DFT results

HSE06-D3(BJ)//r2SCAN+rVV10 run on OH-covered a-InGaZnO4 with 6.9 OH nm⁻², reaction O-AlMeCl* + H2O → O-AlCl(OH)* + CH4 (co-reactant's ligand exchange; following O-H* + AlMe2Cl → O-AlMeCl* + CH4; the grafted Al is bonded to one O and one OH of the surface), surface supercell of 1.16 nm² (remark: not checked against measurements; one patch of a glass that a learned potential made) finished: reactant adsorption energy (negative if bound) = -0.81 eV
HSE06-D3(BJ)//r2SCAN+rVV10 with a ωB97M-V cluster correction run on α-cristobalite SiO2(101) surface with a coverage of 4.9 F/nm², etch step (*O)2SiF2 + CF2(g) → (*O)SiF2-CF2-*O (CF2 inserting into the Si-O back bond; once the site has reacted with 1 HF), in-plane cell area of 1.63 nm² (remark: not checked against measurements) finished: E_ads of the reactant (negative if bound) = -0.19 eV, reaction energy from separated reactants to product = -0.52 eV